ZrTeSe4 (C2/m) / rVV10 / computed minimum direct band gap: 0.449 eV
ordered Cd0.5Hg0.5S (Pmc21, orthorhombic), (010) surface plane, 21.5 Å slab / vdW-DF3-opt2 / computed minimum direct band gap: 0.492 eV
Cd2SnSiAs4 (I-4), (100) surface, 9.0 Å film / DFT (r2SCAN) / computed minimum direct band gap: 0.794 eV
SnSrS3 (R-3, rhombohedral), (11-20) surface plane, 13.6 Å slab / HSEsol / computed minimum direct band gap: 2.189 eV
SnMgSi2O6 (C2/c, monoclinic) / hybrid DFT (HSE06) / computed minimum direct band gap: 4.320 eV
ReGaSi (P4/nmm) / r2SCAN+rVV10 / computed minimum direct band gap: 0.968 eV
AgIn2Te3I (Cm), (010) surface, 4.4 Å film / hybrid DFT (HSE06) / computed minimum direct band gap: 2.035 eV
Sr2PtH6 (Cmce), (110) surface, 5.1 Å film / vdW-DF2 / computed minimum direct band gap: 2.426 eV